First-principles data

## amorphous SiO2 on amorphous InGaZnO4, O atom (bonded to 2 Si at 1.59 to 1.63 Å with an angle of 158°; 2.9 Å from the defect's centre; 1.8 Å into the amorphous SiO2 from the interface) at an O vacancy with added Cl (charge +1; 0.6 Å into the amorphous InGaZnO4 from the interface) in a stack
HSE06 ΔSCF results
remark: atoms' shifts narrowly missed their lab check; one small model of the interface; includes a wider rearrangement of the stack; includes this model's interface dipole
E_B − ⟨E_B⟩ for O 1s (average taken inside the amorphous InGaZnO4 without the defect): 1.90 eV

## GeH2(OH)-SiH3 + H2O2 reaction in water (Ge–Si bond oxidation, cluster model of SiGe), 3 further explicit waters, etchant at 1 mol/L, multistep oxidation
ωB97M-V/SMD//B3LYP-D4 results
remark: this method missed its lab check; ωB97M-V's barriers for Ge and SiGe are far above those from measured etch rates
in vacuo electronic energy contribution to the free energy of activation at 25 °C: -30.0 kJ mol⁻¹
solvation contribution to the Gibbs free energy of activation (implicit solvent, 25 °C): 73.9 kJ mol⁻¹
ΔZPE‡ at 25 °C: 2.1 kJ mol⁻¹
thermal enthalpy contribution to the Gibbs free energy of activation at 25 °C: -1.1 kJ mol⁻¹
entropic component of the activation free energy (−TΔS, 25 °C): 50.8 kJ mol⁻¹

## gaseous OsCl4, name: osmium tetrachloride
binary-encounter-Bethe (BEB) theory on Hartree-Fock orbitals with an ωB97M-V threshold results
remark: not checked against measurements; Hartree-Fock's electronic state may differ from DFT's; a ground state's spin is unsure
total electron-impact ionization cross section at 12 eV: 0.387 Å²
total electron-impact ionization cross section at 15 eV: 1.82 Å²
total electron-impact ionization cross section at 20 eV: 5.66 Å²
total electron-impact ionization cross section at 30 eV: 11.0 Å²
total electron-impact ionization cross section at 50 eV: 15.4 Å²
total electron-impact ionization cross section at 70 eV: 16.2 Å²

## gaseous SiMe3(NHMe), name: trimethyl(methylamino)silane
ωB97M-V//ωB97X-D3(BJ) results
remark: not checked against measurements
vertical ionization potential: 8.55 eV
ionization energy (adiabatic): 8.02 eV

## ZrO2(-111) (monoclinic, hydroxylated, bridging OH at 4.5 nm⁻²), surface Zr atom (bonded to 6 O, and to Cl of the adsorbate; 1.2 Å below the adsorbate-free surface's top heavy atom) beside reacted SiH2Cl2 (split into SiH2 (on O) and 2 × Cl (on Zr)), coverage 0.75 per nm²
PBEsol ΔSCF on r2SCAN+rVV10 geometries results
remark: its lab check passed, but had no case like this; other products may be lower; less sure for a transition metal in a compound
binding energy offset of the zirconium 3d5/2 photoemission peak from the substrate's own peak: 0.17 eV

## TaI5 on hydroxylated α-Al2O3(0001) with 15.3 bridging OH per nm², coverage 0.73 per nm², intact
r2SCAN+rVV10 results
remark: a bond of the surface opens
slab deformation energy: 6.09 eV
deformation energy of the adsorbate: 2.03 eV
interaction energy of the strained adsorbate and surface in the distortion/interaction analysis: -9.65 eV
E_ads,nl (nonlocal dispersion part of the adsorption energy): -0.72 eV
ΔE_ZPE on adsorption: 0.02 eV
top harmonic vibrational wavenumber of the adsorbate: 165 1/cm

## orthorhombic antipolar HfO2 (space group No. 61, Pbca) containing indium on 3.12% and niobium on 3.12% of its cation sites, stress-free, one quasi-random Hf30InNbO64 cell
HSE06 on r2SCAN+rVV10 geometries results
remark: not checked against measurements
ΔE relative to the polar Pca2_1 phase: -12.8 meV per formula unit

## organosilicate glass (SiCOH) with CH3/Si = 1/3 (Si30C10O55H30 model), reaction Si-O + HCl → Si-Cl + H-O of one molecule with one Si-O bond, at the bond with the lowest transition state found
PBE0-D3(BJ) on r2SCAN+rVV10 geometries results
remark: barely checked against measurements; the glass is a bond-switching model; probably about 0.2 eV too low, to judge by coupled cluster on molecules
reaction barrier measured from the molecule's most stable state beside the bond: 1.20 eV

## gaseous TiF(OH)2⁻, singlet, anion of: fluorodihydroxotitanium
ωB97X-D3(BJ) results
net Hirshfeld charge on the Ti atom: 0.06 e
net Hirshfeld charge on the F atom: -0.36 e
Hirshfeld partial charge of each hydroxide ligand: -0.35 e

## surface reaction Al(N(CH3)2)2(ads) + TaBr5(ads) → Al(N(CH3)2)2Br(ads) + TaBr4(ads) on Al-terminated Al3Ta(110)
harmonic transition-state theory on r2SCAN+rVV10//rev-vdW-DF2 results
remark: the same calculation in rev-vdW-DF2 missed its lab check on barriers; only an estimate, as no saddle converged; further bonds break past the saddle
log10 k_fwd (s⁻¹ per site, unit coverages) at 200 °C: 9.5
log10 k_fwd (s⁻¹ per site, unit coverages) at 300 °C: 10.0
log10 k_fwd (s⁻¹ per site, unit coverages) at 400 °C: 10.4
log₁₀(k_−1/s⁻¹), reverse step, per site with θ = 1 for each reacting adsorbate, T = 300 °C: -3.7

## the gas-phase dissociation SnMe(OH)2 → SnMe(OH) + OH
r2SCAN-D4//ωB97X-D3(BJ) results
remark: not checked against measurements
0 K bond dissociation energy: 2.52 eV

## gas-phase reaction WO2I2 → WOI2 + O
a collision-limit estimate on PBE0-D3(BJ) with Lindemann falloff results
remark: not checked against measurements
common logarithm of an upper bound to k in s⁻¹ at 300 °C, N2 bath gas at 100 Pa: -41.6

## *Rh(CO)4 → *Rh(CO)3 + *CO on Rh(111) (CO precoverage 4.0 nm⁻²), 1.01 nm² cell
RPBE//rev-vdW-DF2 results
remark: a ligand is bound by another atom than usual
reaction barrier measured from the adsorbed reactant: 0.01 eV

## a-SiO2 with CH3 bonded to surface Si at 4.1 groups/nm², C atom (in a molecule with no bond to the surface; bonded to 3 C and Hf; one of 2 alike) of intact adsorbed Hf(MeCp)2Me(OMe), coverage 0.69 per nm²
HSE06 ΔSCF on r2SCAN+rVV10 geometries results
remark: its lab check passed, but had no case like this; one small patch, and a learned potential made the glass
C 1s core-electron binding energy (CEBE) from the adsorbate-free substrate's vacuum level on a scale anchored to one measured line: 289.21 eV

## monoclinic Ga2O3, interstitial Cu (Cu_i), charge +1
DFT-r2SCAN results
on-site force constant of Cu along the softest direction: 2.0 eV/Å²
middle eigenvalue of the on-site force-constant matrix of Cu: 6.4 eV/Å²
on-site spring constant k_max of copper in the direction of greatest stiffness: 37.4 eV/Å²

## 3R-MoS2 (R3m), substitutional C impurity at the Mo site (C_Mo)
DD-RSH-CAM results
acceptor level (1-/0) above E_v: 0.42 eV
acceptor level (1-/0) below E_c: 0.96 eV
double acceptor level (2-/1-) above E_v: 0.96 eV
double acceptor level (2-/1-) below E_c: 0.42 eV

## CH2CH* → CH2* + CH* on the Si-terminated ZrSi2(021) surface (c < a < b)
rev-vdW-DF2 results
remark: not checked against measurements
energy change of the surface reaction, each species adsorbed on its own: -0.15 eV

## bare Ir(111)
r2SCAN+rVV10 results
work function φ: 5.6 eV

## underdense amorphous InGaZnO4 of density 5.53 g/cm³, In atom (bonded to 6 O; 2.64 Å from the defect) at interstitial H (charge +1; as a hydroxyl; nearest metals In at 2.6 Å, In at 2.6 Å, Zn at 2.8 Å, Ga at 3.0 Å and Ga at 3.0 Å)
HSE06 on r2SCAN geometries results
remark: such values missed their lab check, which had only other elements; a learned potential made the glass; the sign means little, as η is near 1
¹¹⁵In quadrupole coupling C_Q (eQV_zz/h): 200 MHz

## C-type Dy2O3, interstitial Na (Na_i)
DFT-r2SCAN results
remark: this charge state isn't settled
Bader charge of the Na atom in charge state +1: 0.82 e
Bader charge of the Na atom in charge state -1: 0.83 e

## gas-phase reaction Al(MeCp)(CH3)2 → Al(MeCp)(CH3) + CH3
a collision-limit estimate on r2SCAN-D4//PBE0-D3(BJ) with Lindemann falloff results
remark: not checked against measurements
common logarithm of an upper bound to k in s⁻¹ at 300 °C, N2 bath gas at 100 Pa: -8.3

## (0001) surface of β-Si3N4 with 6.0 OH and 6.0 NH groups per square nanometre, reaction O-H* + MoO2(acac)2 → O-MoO2(acac)* + Hacac (MoO2(acac)2 = bis(acetylacetonato)dioxomolybdenum), 1.50 nm² cell, gas at 10 Pa
transition-state theory on ωB97M-V//r2SCAN+rVV10 results
remark: not checked against measurements; the slab has a lower form
−k_B d ln k_des/d(1/T) of the gaseous product at 250 °C: 0.58 eV
common logarithm of k_des in s⁻¹ for the volatile product at 250 °C: 11.9

## monoclinic HfO2 (P21/c), Al-vacancy pair (Al_Hf–V_O), in its lowest form at each charge
DFT-HSE06 results
remark: the supercell may bias an open shell's anisotropy; its two charges lie on unlike sites or axes; not checked against measurements
defect level E(0/-1) − E_v, hydrostatic strain with ΔV/V₀ = -1.5%: 4.561 eV
defect level E(0/-1) − E_v, hydrostatic strain with ΔV/V₀ = +1.5%: 4.618 eV
CTL (0/-1) referenced to the valence band edge, -2% in-plane biaxial strain on (001): 4.567 eV
CTL (0/-1) referenced to the valence band edge, +2% in-plane biaxial strain on (001): 4.607 eV
ε(0/-1) − E_VBM under [100] uniaxial stress at -1% strain: 4.609 eV
ε(0/-1) − E_VBM under [100] uniaxial stress at +1% strain: 4.557 eV

## cyclo[CCHCHCHCH]* → cyclo[CCCHCHCH]* + H* on Al/Rh-terminated RhAl(110)
harmonic transition-state theory on RPBE//rev-vdW-DF2 results
log10 k_fwd (s⁻¹) at 200 °C: 9.2
log10 k_fwd (s⁻¹) at 300 °C: 10.0
log10 k_fwd (s⁻¹) at 400 °C: 10.5
log₁₀(k_−1/s⁻¹), reverse step, per site with θ = 1 for each reacting adsorbate, T = 300 °C: 5.9

## the reaction Ti(N(CH3)2)2Cl* → Ti(N(CH3)2)2* + Cl* on Si-terminated C49-TiSi2(021) (axes a < c < b)
r2SCAN+rVV10//rev-vdW-DF2 results
remark: the same calculation in rev-vdW-DF2 missed its lab check
reaction barrier measured from the adsorbed reactant: 0.62 eV

## the gas-phase dissociative electron attachment e⁻ + InMe(OSiMe3) → In(OSiMe3) + CH3⁻
r2SCAN-D4//ωB97X-D3(BJ) results
remark: not checked against measurements
thermochemical reaction threshold ΔE(0 K): 0.67 eV

## O2 molecule at an interstitial site in amorphous InGaZnO with an In:Ga:Zn ratio of 1:1:4, at a site beside a void where it rests at charge 0 as a triplet O2 molecule, with O bonded to Zn at 2.41 Å, and O bonded to Zn at 2.22 Å, Fermi level at the conduction band minimum, against O2 gas
DD-PBE0 results
remark: a learned potential made the glass; not checked against measurements, and a related check on crystals missed; without dispersion; one site in one model
energy of formation for charge state 0: 0.80 eV
energy of formation for charge state -1: -0.56 eV
energy of formation for charge state -2: -0.87 eV

## gaseous Ru(CO)5, name: pentacarbonylruthenium
binary-encounter-Bethe (BEB) theory on Hartree-Fock orbitals with an ωB97M-V threshold results
remark: not checked against measurements; Hartree-Fock's electronic state may differ from DFT's
total electron-impact ionization cross section at 70 eV: 16.7 Å²
total electron-impact ionization cross section at 100 eV: 17.2 Å²
total electron-impact ionization cross section at 200 eV: 14.9 Å²
total electron-impact ionization cross section at 500 eV: 9.35 Å²
total electron-impact ionization cross section at 1000 eV: 5.83 Å²

## Si(100)-(2×1) with coadsorbed OH and H (one pair per dimer, all OH along one edge of the dimer row), band of the Si-O stretch of OH bonded to Si (4 modes per cell), 1.2 nm² cell
rev-vdW-DF2 results
avg. bond length (stretching bonds): 1.685 Å

## gas-phase dissociative ionization e⁻ + Ti(SiMe3)Cl3 → TiCl3⁺ + SiMe3 + 2 e⁻
r2SCAN-D4//ωB97X-D3(BJ) results
remark: not checked against measurements
thermochemical reaction threshold ΔE(0 K): 10.56 eV

## amorphous In-Ga-Zn oxide (In:Ga:Zn = 1:3:2), Zn atom (bonded to 4 O; 3.73 Å from the defect) at an O vacancy holding one H (charge -1; as H on metal; the missing O was bonded to 2 Ga and 1 Zn; nearest metals Zn at 1.2 Å, Ga at 1.8 Å, Ga at 2.2 Å, Zn at 3.1 Å and Zn at 3.6 Å)
LAK on r2SCAN geometries results
remark: such values missed their lab check; a learned potential made the glass; metals trap two of the electrons, and in HSE06 such forms are almost never as stable as charge +1; includes a lasting rearrangement of the glass; the sign means little, as η is near 1
zinc-67 quadrupolar coupling C_Q: -22.7 MHz

## Mo (Im-3m), substitutional Te atom (Te_Mo)
r2SCAN + defect scattering theory results
Δρ_0/c in the dilute limit: 6.73 μΩ cm per at.%